Ni₂CoFe [#166], -0.5% (0001) biaxial strain by DFT (PBEsol) -> volume 10.5 Å³/atom
V₂GaIn₂Sb₅ [#44] by DFT (PBE) -> D(E) averaged from about 0.2 eV below to about 0.2 eV above E_F 0.375 states/eV per atom, spin polarisation near the Fermi level 99.17 %, max. atomic spin moment m_s 1.989 μB
SnZnSb₂ [#122], at 1 GPa by DFT (r2SCAN) (remark: without LO-TO splitting) -> top zone-centre optical mode 207 1/cm
MgKHBr₂ [#47] by MACE-MPA-0 (machine-learned potential) (remark: without LO-TO splitting) -> top zone-centre optical mode 1163 1/cm
Cd2SeTe [P4/mmm] by DFT-LDA (remark: doubtful: it includes the strain energy of another functional's geometry) -> formation enthalpy -0.29 eV/atom
PdCo₄ [#63], -1.5% [100] uniaxial strain by MEAM (force field) -> strain-induced change in total energy 2.794 meV atom⁻¹, σ_uniaxial (tensile > 0) -5.094 GPa
ordered Mg₀.₅Cd₀.₅Si₀.₅Ge₀.₅O₃ [#146], +1.5% (0001) biaxial strain by DFT (PBE) -> relative change in the (0001) interplanar spacing -0.872 %
GaAlAsBi [I212121] by MACE-MPA-0 (machine-learned potential) -> volume 28.1 Å³/atom
PbZr [#62] by PET-MAD-S 1.6 (machine-learned potential) -> formation enthalpy -0.17 eV/atom
Al₂MgS₂Se₂ [#109], +1.2% (001) biaxial strain by DFT (PBEsol) -> relative change in the (001) interplanar spacing -1.618 %
Hf₂GeO₆ [#71] by MACE-MPA-0 (machine-learned potential) -> volume 10.3 Å³/atom
cubic CsPbF3 [Pm-3m], -2% biaxial strain in the (001) plane by WC -> strain-induced change in total energy 6.173 meV atom⁻¹, mean in-plane stress (negative in compression) -2.352 GPa